Computed values

1. near-interfacial V_O defect with one H atom added, a-Al₂O₃ on a-SiO₂, at a depth of 2.1 Å in amorphous Al₂O₃ from interface 1: HISS (remark: one site in one model; a metastable level in HSE06; the passivant doesn't stay bonded at the defect; its depth differs with its charge; the same calculation in HSE06 missed its lab check) transition level above valence band of amorphous Al2O3 (+2/+1) 1.52 eV